DFT results

| Compound | Space group | Functional | Cell volume per atom [A^3/atom] |
|---|---|---|---|
| Pb<sub>3</sub>O<sub>2</sub>(OH)<sub>2</sub> | #82 | vdW-DF-cx | 20.2 |
| Ni<sub>4</sub>CuGa<sub>3</sub> | #229 | r2SCAN | 11.6 |